First-principles data

When the etch step (*O)3SiF + HF(g) + NH3(g) → (*O)2SiF2 + *OH + NH3(g) (HF breaking the Si-O back bond, with NH3 as the proton's relay) on α-cristobalite SiO2(101) surface with 4.9 NH2 groups per nm² (1.63 nm² supercell) is calculated with r2SCAN+rVV10 (remark: not checked against measurements; the surface is metastable, as it has a lower form), the E_coads (both molecules before reaction, negative when bound) is -1.27 eV, the reaction energy from separated reactants to separated products is -0.03 eV, the reaction energy from separated reactants to separated products at the most favorable site found is -0.51 eV and the adsorbed product complex energy with respect to the isolated reactants is -0.48 eV.